{"compound": "ScU3Co6Ge2", "space_group": "P3m1", "method": "SevenNet-0 (machine-learned potential)", "formation energy per atom [eV per atom]": -0.43}
{"compound": "Lu2Si2O7", "space_group": "P41212", "system": "neutral O vacancy (site 2 of 4), 44-atom cell, from the pure elements", "method": "SevenNet-0+D3(BJ) (machine-learned potential)", "energy of formation [eV]": 6.86}
{"compound": "Hf2V2SiGe", "space_group": "Cmcm", "method": "MACE-MPA-0 (machine-learned potential)", "volume per atom [Å3/atom]": 16.3}
{"compound": "vanadium tin sulfide (VSn2S6)", "space_group": "R-3", "system": "two-dimensional structure, 2-layer stack", "method": "DFT (LDA)", "density of states within about 0.2 eV of the Fermi energy [states/eV per atom]": 0.276}
{"compound": "zircon-type ytterbium orthovanadate(100) surface", "system": "film thickness 7.0 Å", "method": "DFT (LDA)", "magnetic moment per atom [μB per atom]": 0.17}
{"compound": "iron palladium antimonide (Fe2Pd8Sb)", "space_group": "C2/m", "method": "DFT-PBEsol", "polycrystalline P-wave velocity [km/s]": 4.784, "speed of sound (shear waves, polycrystal) [km/s]": 2.216, "Debye temperature derived from elastic moduli [K]": 303.9}
{"compound": "yttrium lutetium oxide (Y6Lu2O)", "space_group": "Fm-3m", "method": "DFT-r2SCAN", "mass density [g/cm3]": 5.895, "mean nearest-neighbour (NN) spacing [angstrom]": 2.663, "unit-cell edge length a [angstrom]": 10.04, "mean Lu–neighbor distance (12 nearest neighbors) [angstrom]": 3.553}
{"compound": "Y2Au2Zn3", "space_group": "C2/m", "method": "HSE12", "density of states within about 0.4 eV of the Fermi energy [states/eV per atom]": 0.401}
{"compound": "scandium copper selenide (ScCuSe2)", "space_group": "C2/m", "system": "(100)-oriented surface, film thickness 12.5 Å", "method": "DFT-HSE06", "specific surface energy [J m⁻²]": 0.26}
{"compound": "tantalum tungsten molybdenum sulfide (TaW2MoS8)", "space_group": "Cm", "system": "S-site As (As_S) (site 1 of 8), 1 out of 32", "method": "HSE06+D3(BJ)", "density of states within about 0.4 eV of the Fermi energy [states/eV per atom]": 0.252}
{"compound": "TiAlBr5Cl", "space_group": "P1", "method": "DFT-PBEsol", "formation energy per atom [eV per atom]": -1.26}
{"compound": "AgCdInS3", "space_group": "Cm", "method": "DFT-r2SCAN", "electron effective mass m* [m_e]": 0.13}
{"compound": "ordered Mg0.75Cd0.25Te", "space_group": "Pm-3m", "method": "PET-OMat-S (machine-learned potential)", "speed of sound (shear waves, polycrystal) [km/s]": 2.317, "Debye temperature derived from elastic moduli [K]": 253.8}
{"compound": "Mg4CuPt23Ga4 intermetallic", "space_group": "I4/mmm", "method": "DFT-PBEsol", "density of states within about 0.4 eV of the Fermi energy [states/eV per atom]": 0.648}
{"compound": "Na2LiPSe4", "space_group": "I-4", "method": "DFT-PBEsol", "remark": "doubtful: the cell is unstable against strain in DFT", "C11 [GPa]": 44.94, "C12 [GPa]": 17.78, "C13 [GPa]": 18.74, "C33 [GPa]": 27.62, "C44 [GPa]": 11.59}
{"compound": "hexagonal tungsten disilicide", "space_group": "P6222", "system": "W-site Fe (Fe_W), 1 out of 9", "method": "DFT-PBEsol", "total spin moment per cell [μ_B]": 1.966, "max. atomic spin moment ms [μ_B]": 1.536}